r²SCAN run on low-density amorphous InGaZnO4 (5.24 g/cm³), Zn atom (bonded to 4 O; 3.28 Å from the defect) at interstitial H (charge -1; as a hydroxyl; nearest metals Zn at 2.7 Å, In at 2.7 Å, Ga at 3.0 Å, Ga at 3.1 Å and In at 3.2 Å) (remark: not checked against measurements; a learned potential made the glass; metals trap two of the electrons, and in HSE06 such forms are almost never as stable as charge +1; includes a lasting rearrangement of the glass; without the cell's charged background, about 0.2 eV higher per unit of positive charge; with the core hole its sign may differ) finished: ΔE_B(Zn 1s, initial state) with respect to the pristine-film Zn average = 0.12 eV, initial-state chemical shift of the Zn 1s XPS binding energy from the same atom's defect-free value = 0.16 eV